Calculated properties

zinc-blende ZnS in F-43m, Na on Zn's site next to Na on Zn's site, charge 0
functional: DFT (r2SCAN)
remark: such values missed their lab check, which had only other elements
defect-induced change in the 2p binding energy of one sulfur atom 4.5 Å from the center of the defect (initial-state model, relative to the perfect crystal): 0.10 eV
initial-state E_B(defective) − E_B(pristine) for S 2p, averaged over 2 atoms 4.9 Å from the defect center: 0.39 eV
defect-induced change in the 2p binding energy of one zinc atom 5.0 Å from the center of the defect (initial-state model, relative to the perfect crystal): 1.02 eV
defect-induced change in the 2p binding energy of one sulfur atom 5.3 Å from the center of the defect (initial-state model, relative to the perfect crystal): -0.70 eV